formula, case, theory, remark, result
an adlayer of OH on Si-terminated TiSi(210) (axes b < c < a), 0.97 nm² cell, RPBE//rev-vdW-DF2, not checked against measurements; the surface itself rearranges, "E_form per adsorbate (mean, 16.4 nm⁻², reference states H₂O(g), H₂(g)) -0.39 eV"
amorphous In-Ga mixed oxide with a molar In-to-Ga ratio of 1:5, "O atom (bonded to 3 Ga; 3.15 Å from the defect) at an O vacancy (charge 0; the missing O was bonded to 3 Ga; nearest metals Ga at 1.5 Å, Ga at 1.8 Å, Ga at 2.1 Å, Ga at 3.2 Å and Ga at 3.5 Å)", DFT (r2SCAN), not checked against measurements; a learned potential made the glass; with the core hole its sign may differ, O 1s XPS binding energy shift (initial-state approximation) referenced to the mean of all O sites in the defect-free film -0.49 eV; initial-state oxygen 1s core-electron binding energy minus that of the same atom without the defect -0.20 eV
oxygen atom at a regular site near the amorphous HfO₂/amorphous InGaZn₄O₇ interface, "6.7 Å into the amorphous InGaZn4O7 from interface 1, total charge +1, reaction: O-H → H on another O, sought towards the channel's middle", DFT (r2SCAN), one path at one site in one model; not checked against measurements, reverse barrier 0.22 eV
aqueous cleavage of the Si-F bond of Si(SiH3)3-F (a cluster model of silicon after a halogen's etch) by HO2⁻ (keeping its O-O bond), "3 further explicit waters, etchant at 1 mol/L, an alternative to the lowest path found, associative path", LC-ωPBE-D3(BJ)/SMD//B3LYP-D4, "this method missed its lab check; rough, as a constrained structure stands in for a saddle", maximum Gibbs energy rise from the reactants or any minimum to a later transition state at 25 °C 45.5 kJ mol⁻¹
diamond-cubic Ge, "Hᵢ center, at the measured lattice, charge -1, C3v symmetry", RPBE, the cell may be too small, length of the H–Ge bond at the defect center in a supercell of 64 lattice sites with single-k-point sampling 1.668 Å
gaseous MoI2, name: molybdenum diiodide, ωB97M-V//ωB97X-D3(BJ), -, "ΔE_relax (cation, neutral geometry → cation geometry) -0.07 eV; energy of the optimised anion relative to the vertically formed anion -0.69 eV"
surface step SiClI(ads) → SiCl(ads) + I(ads) on CsCl-structured RuSi(110) with mixed Ru/Si termination, -, RPBE//rev-vdW-DF2, -, Ea from the adsorbed reactant 0.09 eV
(0001) surface of β-Si₃N₄ with NH₂ and NH coverages of 6.0 and 6.0 nm⁻², "Hf atom (in C6H23HfN6Ti; bonded to 3 N, and to 4 N of the surface) of the adsorbed product of the step Hf-N-H* + Ti(NMe2)4 → Hf-N-Ti(NMe2)3* + HNMe2 (earlier: HfCl4 binds at N-H and loses Cl as HCl, then NH3 replaces the grafted group's Cl with NH2, releasing HCl (three times)), coverage 0.67 per nm²", PBEsol ΔSCF on r2SCAN+rVV10 geometries, not checked against measurements; the product may have lower forms; less sure for a transition metal in a compound, Hf 4f7/2 CLS relative to Hf coordinated to 4 Cl in an isolated HfCl₄ molecule -5.15 eV